Computed values

In2Ni6SbSn [P-6m2]
functional: HSE06
density of states within about 0.4 eV of the Fermi level: 0.398 states/eV per atom

WPtCu [P4/nmm]
functional: r2SCAN
density of states within about 0.4 eV of the Fermi level: 0.384 states/eV per atom

CuHf4Zn3 [P4/mmm]
functional: vdW-DF2
density of states within about 0.4 eV of the Fermi level: 0.739 states/eV per atom

Al2Ti [Cmmm], Cu_Al (site 3 of 3), substituted fraction x = 1/24
functional: HISS
density of states within about 0.4 eV of the Fermi level: 0.320 states/eV per atom

Ba2FeO6Ru [Fm-3m]
functional: WC
remark: not the ground state
density of states within about 0.4 eV of the Fermi level: 0.681 states/eV per atom
spin polarisation near the Fermi level: 24.68 %
largest spin moment on one atom: 3.474 μB

CaGa2PdPt [I-4m2]
functional: BEEF-vdW
density of states within about 0.4 eV of the Fermi level: 0.492 states/eV per atom

Co2Ga2Sn [P-3m1], neutral Ga_Co, supercell of 30 atoms
functional: HISS
density of states within about 0.4 eV of the Fermi level: 0.291 states/eV per atom

C2MoTa3 [P3m1], Si_C (next to 3 Mo and 3 Ta), substituted fraction x = 1/8
functional: BEEF-vdW
density of states within about 0.4 eV of the Fermi level: 0.397 states/eV per atom